First-principles data

Crystal & System & Method & Remark & ¹¹⁵In nuclear quadrupole coupling constant (C_Q) [MHz] & η (EFG) \\
\hline
In-Ga-Zn oxide (amorphous, 3:1:1 metal atomic ratio) & In atom (bonded to 6 O at 2.12 to 2.32 Å), defect-free, quenched sample 5 & r2SCAN & such values missed their lab check, which had only other elements; a learned potential made the glass & 127 & 0.52 \\